Calculated properties

[r²SCAN+rVV10] hydroxylated α-Al2O3(0001) surface with 15.3 bridging OH groups per nm², Si atom (in a molecule with no bond to the surface; bonded to N and 3 C) of intact adsorbed SiMe3(NMe2), adsorbed at an areal density of 0.73/nm²: silicon–nitrogen bond length = 1.76 Å, smallest bond length d(Si–C) = 1.87 Å, Si-C bond length (max) = 1.88 Å, height z (z = 0 at the top heavy atom of the adsorbate-free surface) = 3.6 Å